## Sc6InN7 [C2/m]
DFT-PBEsol results
harmonic average of the effective mass of holes over crystal directions: 0.457 m_0
G_VRH: 148.2 GPa
Hill Young's modulus EH: 359.2 GPa

## indium selenide (InSe), freestanding sheet, +1.2% uniaxial strain in its plane, at right angles to a shortest lattice vector
DFT-PBEsol results
remark: doubtful
harmonic average of the effective mass of holes over crystal directions: 3.191 m_0

## ordered MgSn0.5Si0.5O3 [R3], -1.5% biaxial strain in the (0001) plane
DFT-r2SCAN results
remark: doubtful
harmonic average of the effective mass of holes over crystal directions: 2.023 m_0

## β-NaFeO2-type MgSiN2, +2% biaxial strain in the (010) plane
DFT (LDA) results
harmonic average of the effective mass of holes over crystal directions: 1.367 m_0
total energy per atom referenced to zero strain: 7.846 meV atom⁻¹
mean in-plane normal stress in the tension-positive convention: 6.018 GPa

## Cs2PbO3 [Cmc21], at 4 GPa
TPSS results
remark: doubtful
harmonic average of the effective mass of holes over crystal directions: 2.721 m_0

## tantalum niobium oxide (TaNbO5) [P2/m], -2.4% biaxial strain in the (001) plane
GLLB-SC results
remark: doubtful
harmonic average of the effective mass of holes over crystal directions: 4.915 m_0

## Pb2ScTaO6 [Pmm2]
r2SCAN+rVV10 results
remark: doubtful
harmonic average of the effective mass of holes over crystal directions: 0.557 m_0

## H12CuGeN2O6 [P-1], on the lattice of H12CuSnN2O6
r2SCAN+D3(BJ) results
harmonic average of the effective mass of holes over crystal directions: 2.439 m_0
maximum local spin moment: 0.642 Bohr magnetons